DFT results

1. Co₃Ni₄Cu₃ (P3m1, #156), +2% (0001) biaxial strain: r²SCAN (remark: doubtful) magnetization M 0.79 μB per atom
2. TiV₃O₈ (P2/m, #10): HSE magnetization M 0.25 μB per atom
3. Cu2MnAlO5 (P63/mmc): PBE+U magnetization M 0.22 μB per atom
4. PtCoCuAl (P4mm, #99), cell parameters taken from TiCoCuAl: GGA-PBEsol magnetization M 0.29 μB per atom
5. CsCeO₂ (P4/mmm, #123), +1% [001] uniaxial strain: GGA-PBE magnetization M 0.20 μB per atom
6. Ba₂MnMoO₆ (Fm3̄m, #225): rSCAN magnetization M 0.40 μB per atom
7. CrCo₃Tl₂Se₄ (P4̄m2, #115), +2.4% [110]/[001] shear strain: rev-vdW-DF2 (remark: doubtful) magnetization M 0.37 μB per atom
8. CoPt2Ni3 (Cm), +1.6% biaxial strain in the (100) plane: GGA-PBEsol magnetization M 0.74 μB per atom
9. Eu2CdZn (P4/mmm): LDA (VWN) magnetization M 3.50 μB per atom
10. CoCu (P6̄m2, #187), +2% [112̄0] uniaxial strain: r²SCAN magnetization M 0.91 μB per atom
11. RhCo3 (P21/m), -3% biaxial strain in the (100) plane: DFT-LDA magnetization M 1.09 μB per atom
12. CdMnTe₂ (P3m1, #156): GGA-PBE (remark: not the ground state) magnetization M 1.25 μB per atom